First-principles data

Formula; Space group; Case; Functional; Energy of formation [eV]
ordered Ge1.5Si1.5N4; C2, No. 5; neutral vacant Si site (site 2 of 2), 28-site supercell, all Δμ = 0 relative to the elemental phases; SevenNet-l3i5 (machine-learned potential); 10.18
Al2InN2P; P3m1, No. 156; neutral vacant N site (next to 3 Al and 1 In), 24-site supercell, all Δμ = 0 relative to the elemental phases; PET-MAD-S 1.6 (machine-learned potential); 3.23